Calculated properties

Formula  Space group  Case  Functional  Result
LuGeF<sub>7</sub>  No. 14  -  PBE0  calculated lowest direct bandgap 9.20 eV; crystal density 5.44 g/cm3
BaHI  No. 129  -  r2SCAN+rVV10  calculated lowest direct bandgap 3.05 eV
HgAs2O6  P-31m  -  HSE06  calculated lowest direct bandgap 3.54 eV; crystal density 7.19 g/cm3; energy above the lowest-energy combination of other phases -42 meV/atom
Ag<sub>3</sub>AuS<sub>2</sub>  No. 214  -  HSE06  calculated lowest direct bandgap 1.15 eV; calculated E<sub>g</sub> (with SOC) 1.17 eV
Rb<sub>3</sub>Cu<sub>3</sub>Sb<sub>2</sub>  No. 166  no spin  HSE06  calculated lowest direct bandgap 1.88 eV; crystal density 4.45 g/cm3
Li<sub>2</sub>SeO<sub>4</sub>  No. 148  -  r2SCAN  calculated lowest direct bandgap 4.98 eV
HfOCl2  Immm  -  HSE06  calculated lowest direct bandgap 3.95 eV
ZnInPS  P-421m  -  HSE06  calculated lowest direct bandgap 1.84 eV; crystal density 4.42 g/cm3; energy above the lowest-energy combination of other phases 47 meV/atom